Formula, Case, Method, Remark, ¹⁷O C_Q [MHz], Quadrupolar asymmetry
InGaZnO4 in the amorphous state, "O atom (bonded to 2 In and 2 Zn; 3.58 Å from the defect) at interstitial H (charge +1; as a hydroxyl; nearest metals Ga at 2.3 Å, In at 2.7 Å, In at 2.8 Å, Ga at 2.8 Å and In at 3.0 Å)", r2SCAN meta-GGA, such values missed their lab check; a learned potential made the glass, 1.85, 0.67